## Nb$_{14}$WFe in P4/mmm, point defect V$_{\mathrm{Nb}}$[0] (site 2 of 5), 32-atom cell, chemical potentials of the pure elements
r²SCAN results
formation energy: 2.19 eV

## LiZrPtGa in F-43m, neutral Zr vacancy, 32-atom cell, from the pure elements
HSE06 results
remark: doubtful: it includes the strain energy of another functional's geometry
formation energy: 2.57 eV

## In3GaAl4Sb8 in Pm, neutral O interstitial, 32-atom cell, from the pure elements
r²SCAN+D3(BJ) results
formation energy: -2.30 eV

## ScZn$_2$ in P-62m, point defect V$_{\mathrm{Zn}}$[0] (next to 3 Sc and 6 Zn), Sc-rich limit, 27-atom supercell
HSE06 results
remark: doubtful: it includes the strain energy of another functional's geometry
formation energy: 0.52 eV

## Au$_2$Ag in Pnma, point defect Ag$_{\mathrm{Au}}$[0] (site 2 of 2), Au-rich limit, 24-atom supercell
LDA results
remark: doubtful: it includes the strain energy of another functional's geometry
formation energy: 0.06 eV

## Ta$_2$NbO$_6$ in P4$_2$/mnm, point defect V$_{\mathrm{Ta}}$[0], 36-atom cell, chemical potentials of the pure elements
MS-B86bl results
remark: doubtful: it includes the strain energy of another functional's geometry
formation energy: 0.94 eV

## IrCo$_6$Ni in P-6m2, point defect V$_{\mathrm{Co}}$[0] (site 1 of 2), 24-atom cell, chemical potentials of the pure elements
r²SCAN results
formation energy: 1.85 eV

## Ba$_2$CaCr$_2$O$_6$ in I4/mmm, point defect V$_{\mathrm{Cr}}$[0], 44-atom cell, chemical potentials of the pure elements
r²SCAN results
formation energy: 3.15 eV

## Sc$_4$TiAs$_5$ in I4/m, point defect V$_{\mathrm{As}}$[0] (next to 5 Sc and 1 Ti), 40-atom cell, chemical potentials of the pure elements
MACE-MPA-0 (machine-learned potential) results
formation energy: 2.77 eV

## InGa$_4$Al$_3$N$_8$ in Cm, point defect V$_{\mathrm{Al}}$[0] (site 2 of 3), 32-atom cell, chemical potentials of the pure elements
HSE06 results
formation energy: 9.48 eV

## Zn7Se6Te in Imm2, neutral Zn vacancy (site 3 of 4), 28-atom cell, from the pure elements
TM results
remark: doubtful: it includes the strain energy of another functional's geometry
formation energy: 2.36 eV

## MgAu$_2$ZnAl in P3m1, point defect Zn$_{\mathrm{Mg}}$[0], 30-atom cell, chemical potentials of the pure elements
WC results
remark: doubtful: it includes the strain energy of another functional's geometry
formation energy: 0.74 eV

## Cd3HgZn3S7 in R3m, neutral F interstitial, 42-atom cell, from the pure elements
r²SCAN+D3(BJ)-ATM results
remark: doubtful: it includes the strain energy of another functional's geometry
formation energy: -1.89 eV

## Sr2AgCu3P4 in P-4m2, neutral P vacancy (site 2 of 3), 30-atom cell, from the pure elements
vdW-DF2 results
remark: doubtful: it includes the strain energy of another functional's geometry
formation energy: -0.82 eV

## AgBrCl, point defect Br$_{\mathrm{Cl}}$[0] in a sheet, 36-atom cell, chemical potentials of the pure elements
GGA-PBEsol results
formation energy: 0.06 eV

## YAuAgAl in F-43m, neutral Ag-on-Al antisite, 32-atom cell, from the pure elements
GGA-PBEsol results
formation energy: 0.60 eV